## RhSeSO8 (No. 8), at 8 GPa
HSE06+D3(BJ) results
net magnetic moment: 0.1 μB per atom

## Mg2BeCd3Se6 (No. 156)
r2SCAN results
bulk modulus: 54 GPa

## W2Co4CuNi (No. 129)
PBEsol results
volume: 11 Å³ per atom

## C5H10F6N2O4Se2 (No. 14)
rVV10 results
lowest optical phonon at the zone centre (negative if imaginary): 15.12 cm⁻¹

## Lu4FeMg3 (No. 123)
PET-OMat-S (machine-learned potential) results
formation energy: 0.0 eV per atom

## LaAgN (P4/nmm)
MACE-MPA-0 (machine-learned potential) results
remark: doubtful: it relaxed to a cell whose proportions differ from the given one's by over 8%
volume: 25 Å³ per atom

## Cd2Zn3S3Se2 (No. 160), +1.6% uniaxial strain along [0001]
Stillinger-Weber (force field) results
energy relative to the unstrained cell: 2.095 meV/atom
uniaxial stress, positive in tension: 1.807 GPa

## Sn6Cd2TeSe7 (I4/mmm)
r2SCAN results
formation energy: -0.4 eV per atom

## Zr8Fe3Pt (No. 21), +3.6% shear strain between [001] and [010]
r2SCAN results
mean distance to the nearest neighbour: 2.680 Å
shortest distance from Zr to its first shell of neighbours: 2.617 Å
longest distance from Zr to its first shell of neighbours: 2.849 Å

## CdSiP2 chalcopyrite, -2.4% uniaxial strain along [110], other dimensions held
mTASK results
hole mass (harmonic mean over directions): 0.360 m_e
measured: unstrained CdSiP2 (chalcopyrite, I-42d): hole mass = 0.7 m_e

## C6H2Br2N2O (No. 19)
OFR2 results
mean electron effective mass: 4.70 electron masses

## Sn2HgS3 (I4/mmm)
SCAN+rVV10 results
volume: 23 Å³ per atom

## Cu4ZnCdO8 (F-43m)
HSE06 results
largest spin moment on one atom: 0.994 μB

## GeSi5 (No. 13), +2% biaxial strain in the (001) plane
BEEF-vdW results
mean electron effective mass: 0.29 electron masses

## Ir2Pt (No. 164)
LDA results
elastic Debye temperature: 380.9 K

## ZrPdNi2Si4 (Pm)
PBEsol results
formation energy: -0.6 eV per atom

## MgAu2F12 (No. 115)
rev-vdW-DF2 results
formation energy: -1.4 eV per atom

## C5FeS5 (No. 15), at 4 GPa
HSE06 results
computed band gap: 2.2 eV

## MgPbSn2Te4 (Cmmm)
r2SCAN results
energy relative to the P2/m order: -20.11 meV/atom

## Mn2B (No. 140)
LDA results
density of states within about 0.2 eV of the Fermi level: 0.809 states/eV per atom

## Cs2MgBr2Cl2 (I4/mmm)
LDA results
volume: 30 Å³ per atom

## BaRhO6Br (P312)
PBEsol results
lowest optical phonon at the zone centre (negative if imaginary): 93.56 cm⁻¹

## TaMn2S6 (No. 12), spins ferromagnetic
r2SCAN+D3(BJ) results
net magnetic moment: 0.6 μB per atom

## Tl2SnCl6 (No. 225), +1.5% biaxial strain in the (001) plane, other dimensions held
PET-OMat-S (machine-learned potential) results
energy relative to the unstrained cell: 1.021 meV/atom
mean in-plane stress, positive in tension: 0.352 GPa

## Ni5InP (No. 123)
SevenNet-l3i5 (machine-learned potential) results
lowest optical phonon at the zone centre (negative if imaginary): 119.6 cm⁻¹

## BeHg3S4 (No. 215)
BLYP results
remark: doubtful: the gap is so narrow that the bands may be crossed or inverted
computed smallest direct gap: 0.331 eV

## Pd2Pt2Al (No. 139), +2% uniaxial strain along [100]
r2SCAN results
volume: 15 Å³ per atom

## YZn2Sn2 (No. 129)
r2SCAN results
volume: 23 Å³ per atom

## C18H8N4O2 (C2/m), at 1 GPa
vdW-DF3-opt2 results
remark: doubtful
mean electron effective mass: 1.25 electron masses

## Cs4Li3AgTi2Te8 (No. 5)
PET-OMat-S (machine-learned potential) results
volume: 38 Å³ per atom

## Ti5Ni3 (No. 123), +1.2% biaxial strain in the (001) plane
r2SCAN results
computed band gap: 0.0 eV

## VWFe (No. 129)
WC results
density of states within about 0.2 eV of the Fermi level: 0.576 states/eV per atom
spin polarisation near the Fermi level: 4.46 %
largest spin moment on one atom: 1.976 μB